Simulation summary

| Crystal | Symmetry | Functional | G [GPa] | Tensile modulus [GPa] | expt. |
|---|---|---|---|---|---|
| ErNiO3 | P21/c | r2SCAN+U | 92 | 240 | - |
| zinc-blende AgI | - | r2SCAN+rVV10 | 4 | 12 | AgI (β, P63mc): shear modulus = 4.4 GPa, Young's modulus = 12 GPa |
| Mg2NbB6 | P6/mmm | r2SCAN | 190 | 432 | - |
| Cs5OsTa4OF29 | P1 | r2SCAN+rVV10 | 8 | 21 | - |
| Ba2Ta2O7 | Cmcm | r2SCAN | 67 | 167 | - |
| CuZnAuSiTe4 | I-4 | r2SCAN | 25 | 65 | - |
| TlAgI2 | I4/mcm | r2SCAN+rVV10 | 10 | 26 | - |
| Sr2LaBiAlO4 | P4/nmm | PBEsol | 48 | 120 | - |
| Mg3Ni20B6 | Fm-3m | PBEsol | 96 | 250 | - |
| Ga7Te10 | R32 | r2SCAN+rVV10 | 18 | 43 | - |
| TiAu3 | Pmmn | PBEsol | 57 | 155 | - |
| Sc2Mg12N3 | R-3m | r2SCAN | 39 | 95 | - |
| Co4Mn5O10 | Cc | r2SCAN+U | 39 | 107 | - |
| Ga8Bi3Sb5 | Pm | r2SCAN+rVV10 | 31 | 77 | - |
| Ti2NbC2 | C2/c | r2SCAN | 129 | 317 | - |
| SrBiFeTiO6 | R3 | r2SCAN+U | 63 | 163 | - |
| AgCuZnAlSe4 | I-4 | r2SCAN+rVV10 | 18 | 48 | - |
| TaRe2Mn | Fm-3m | r2SCAN | 105 | 277 | - |
| CaTa2S4 | Pnnm | r2SCAN | 55 | 136 | - |
| Ca3Ni2Ga3 | Cmcm | r2SCAN | 25 | 64 | - |
| Cu2PdO3 | C2/c | r2SCAN+U | 38 | 105 | - |
| In3Te2S | Imm2 | r2SCAN | 13 | 36 | - |
| NaCd12In | Fm-3c | PBEsol | 13 | 35 | - |
| Ag2SiO3 | P21/c | r2SCAN | 18 | 49 | - |